According to r²SCAN molecular dynamics, one impact of a neutral 50 eV Ar atom on Mo(110)-(2×1)-O, 0.5 ML O in threefold hollow sites (incident along the normal, on a line that passes 0.97 Å from Mo 0.1 Å below the top and 1.70 Å from Mo at the top, slab at 0 K) (remark: not checked against measurements; one trajectory, not a mean) has an Ar kinetic energy after reflection of 5.36 eV, a reflected Ar energy as a percentage of its incident energy of 10.7 %, a polar emission angle of reflected argon, measured from the target normal of 18 ° and a scattering angle of reflected Ar relative to the incident direction of 162 °.
At the r²SCAN molecular dynamics level, one impact of a neutral 25 eV Ar atom on monolayer WS2 (incident along the normal, aimed at a point 0.1 Å from the middle of the widest gap between the top atoms, on a line that passes 1.73 Å from S at the top and 1.87 Å from S at the top, slab at 0 K) (remark: not checked against measurements; one trajectory, not a mean) shows an Ar kinetic energy after reflection of 11.64 eV, a reflected Ar energy as a percentage of its incident energy of 46.5 %, a polar emission angle of reflected argon, measured from the target normal of 2 ° and a scattering angle of reflected Ar relative to the incident direction of 178 °.
According to r²SCAN molecular dynamics, one impact of a neutral 50 eV Ar atom on clean Si0.5Ge0.5(100) with the p(2×2) buckled-dimer reconstruction (incident at 30° from the normal, on a line that passes 1.60 Å from Ge 1.5 Å below the top and 0.75 Å from Ge 2.9 Å below the top, slab at 0 K) (remark: not checked against measurements; one trajectory, not a mean) has an Ar kinetic energy after reflection of 15.59 eV, a reflected Ar energy as a percentage of its incident energy of 31.2 %, a polar emission angle of reflected argon, measured from the target normal of 42 ° and a scattering angle of reflected Ar relative to the incident direction of 111 °.
According to r²SCAN molecular dynamics, one impact of a neutral 50 eV Ar atom on Si(100)-(2×1):F with one F per dimer Si atom (incident along the normal, on a line that passes 1.28 Å from F 1.5 Å above the top and 1.26 Å from Si at the top, slab at 0 K) (remark: not checked against measurements; one trajectory, not a mean) has an Ar kinetic energy after reflection of 3.10 eV, a reflected Ar energy as a percentage of its incident energy of 6.2 %, a polar emission angle of reflected argon, measured from the target normal of 13 ° and a scattering angle of reflected Ar relative to the incident direction of 167 °.
According to r²SCAN molecular dynamics, one impact of a neutral 25 eV Ar atom on monolayer of WSe2 (incident along the normal, on a line that passes 0.51 Å from Se at the top and 1.48 Å from W 1.7 Å below the top, slab at 0 K) (remark: not checked against measurements; one trajectory, not a mean) has an Ar kinetic energy after reflection of 6.98 eV, a reflected Ar energy as a percentage of its incident energy of 27.9 %, a polar emission angle of reflected argon, measured from the target normal of 31 ° and a scattering angle of reflected Ar relative to the incident direction of 149 °.